formula; symmetry; case; theory; remark; result
Si(001)-2×1 surface without adsorbates; -; band of the umbrella of SiH3 bonded to Si (one mode per cell) at the reacting site after the step SiH4(g) → SiH3* + H* (at the two atoms of one dimer (bare Si and bare Si)), lateral cell size 2.4 nm²; PBEsol; the product may have lower forms; wave number (harmonic) 810 cm-1
amorphous SiO2 with a surface OH density of 4.1 nm⁻²; -; "loss peak (mostly the O-H stretch of OH bonded to Si; the higher in wavenumber of 2 such) in the infrared difference spectrum (after less before, reacting groups only, field normal to the surface, 20 cm-1 line width) of the step O-H* + SiHCl3 → O-SiHCl2* + HCl, lateral cell size 1.5 nm²"; r2SCAN+rVV10; "such values missed their lab check in r2SCAN+rVV10; one small patch, and a learned potential made the glass; the product may have lower forms"; wave number (harmonic) 3861 cm-1
4H-silicon carbide; -; C_Si–As_Si, 4H polytype, charge +1, C1 symmetry, local vibrational mode: the highest of 6 found about its light atoms, mostly of atoms other than the defect's C, in a phonon gap; HSE06 at r2SCAN's lattice; "its lab check passed, but had no case like this; the defect has a further local mode, which wasn't calculated"; wave number within the harmonic approximation 728 cm-1
monoclinic HfO2; P21/c; C on O's site next to Zr on Hf's site, charge +4, at a 3-fold site of O, C1 symmetry, local vibrational mode: the 3rd highest of 3; HSE06 at r2SCAN's lattice; "its lab check passed, but had no case like this; may lie within the host's longitudinal optical band"; wave number within the harmonic approximation 871 cm-1
clean (0001) surface of ruthenium; -; band of the antisymmetric C-H stretch of CH3 bonded to N (2 modes per cell) at the reacting site before the step NMe2* + H* → HNMe2 (earlier: HNMe2 dissociates at a bond to H), lateral cell size 1.0 nm²; r2SCAN+rVV10; such values missed their lab check in r2SCAN+rVV10; "intensity-weighted mean harmonic frequency 3036 cm-1; anharmonic frequency (Morse estimate) 2886 cm-1; harmonic band position after H → D exchange 2251 cm-1"
beta-Si3N4; P63/m; C on Si's site next to C on Si's site, charge -2, Cs symmetry, local vibrational mode: the 2nd highest of 3 found about its light atoms, in a phonon gap; HSE06 at r2SCAN's lattice; "its lab check passed, but had no case like this; further local modes may be missing"; harmonic vibrational frequency (84-site supercell, single k-point) 785 cm-1
bare AlN(10-10); -; "band of the rock of CH3 bonded to Si (mixed with the rock of CH3 bonded to Al and Si; the 2nd highest in wavenumber of 3 such; 2 modes per cell) at the reacting site after the step SiMe3(NMe2) → SiMe3* + NMe2*, 0.9 nm² cell"; r2SCAN+rVV10; the product may have lower forms; "intensity-weighted mean harmonic frequency 829 cm-1; harmonic band position after H → D exchange 717 cm-1"
OH-terminated α-Al2O3(0001) with 15.3 bridging OH nm⁻²; -; band of the O-H stretch of weakly hydrogen-bonded OH bonded to two Al (3 modes per cell) at the reacting site before the step O-H* + O-HfCl3* → (O)2HfCl2* + HCl (earlier: HfCl4 binds at O-H and loses Cl as HCl), lateral cell size 1.4 nm²; r2SCAN+rVV10; such values missed their lab check in r2SCAN+rVV10; "intensity-weighted mean harmonic frequency 3723 cm-1; harmonic band position after H → D exchange 2711 cm-1"